Simulation summary

Within r²SCAN, the (101) surface of tetragonal TaCrF6 (I4/mmm) (terminated by Cr over 2 F, from the bulk band edges) is found to have an ionization energy of 4.15 eV. Within r²SCAN with HSE06 band edges, substitutional Sn on the Ga site in tetragonal Ga3Cu3SiSe8 (P-4) (2g site at (0, 0.5, 0.74)) is found to have a transition level above valence band (+1/0) of 1.33 eV, a transition level below conduction band (+1/0) of 0.65 eV, a transition level above valence band (0/-1) of 1.63 eV and a transition level below conduction band (0/-1) of 0.35 eV. Interstitial As in alpha-Si3N4 (P31c) (in the growth that favours it most) was studied in r²SCAN with HSE06 band edges (remark: further charges may be stable), where its formation energy with Fermi level at valence band top (charge -3) equals 19.46 eV. Within r²SCAN, the (211) surface of Cr3Ge (Pm-3n) (ending in Cr over CrGe) is found to have a surface energy of 1.46 J/m². Within r²SCAN, Ga on Ge's site next to N on O's site in rutile GeO2 (P42/mnm) (remark: Ga_Ge–N_O(+3) has rearranged away from the named sites) is found to have a metastable transition level above valence band (+3/+2) of 0.63 eV. The (01-12) surface of rhombohedral Co3ZrB2 (R-3m) (terminated by 2 Co over ZrCoB2) was studied in r²SCAN, where its work function equals 4.44 eV. The (111) surface of MoCuO4-III (terminated by 2 O over O, from the bulk band edges) was studied in HSE06, where its electron affinity equals 4.64 eV. Within r²SCAN, parkerite-type Bi2Rh3Se2 is found to have a formation energy of -0.37 eV per atom. C2H2AgN7O4 (P212121) was studied in HSE06, where its theoretical layer band gap equals 4.10 eV. Within r²SCAN, the (100) surface of tetragonal AuPd3Fe2 (P4/mmm) (terminated by a half layer of Fe2Au over 3 Pd) is found to have a surface energy of 1.70 J/m². Ti vacancy in tetragonal SrTiO3 (I4/mcm) was studied in HSE06 (remark: further charges may be stable; By its imaginary polar vibration the perfect crystal would distort at 0 K, and these numbers are for the undistorted form), where its transition level above valence band (+2/0) equals 1.14 eV, its transition level below conduction band (+2/0) equals 2.24 eV, its transition level above valence band (0/-4) equals 1.16 eV and its transition level below conduction band (0/-4) equals 2.23 eV. In on Ta's site in wolframite InTaO4 (P2/c) (in the growth that favours it most) was studied in r²SCAN with HSE06 band edges (remark: further charges may be stable), where its formation energy with Fermi level at valence band top (charge 0) equals 4.11 eV, its formation energy with Fermi level at valence band top (charge -1) equals 5.03 eV and its formation energy with Fermi level at valence band top (charge -2) equals 6.82 eV.